HSE06 on r2SCAN geometries predicts that a Zn atom (neighbours O at 1.86, 1.90, 2.17 and 2.21 Å; nearest metal Zn at 2.75 Å; 2.64 Å from the defect) at an O vacancy holding one H (charge 0; as H on metal; the missing O was bonded to 1 In, 2 Ga and 1 Zn; nearest metals Ga at 1.8 Å, In at 2.5 Å, Ga at 2.6 Å, Zn at 2.6 Å and Zn at 3.3 Å) in amorphous InGaZnO4 with a low mass density of 5.53 g cm⁻³ (remark: not checked against measurements; a learned potential made the glass; it may ionize in a larger cell; the isotropic part lacks core polarization; this form is never the stable one in HSE06) has an isotropic ⁶⁷Zn hyperfine coupling of 13.0 MHz, a principal ⁶⁷Zn hyperfine value (smallest in size) of 4.1 MHz, a principal ⁶⁷Zn hyperfine value (middle in size) of 11.8 MHz and a principal ⁶⁷Zn hyperfine value (largest in size) of 23.1 MHz.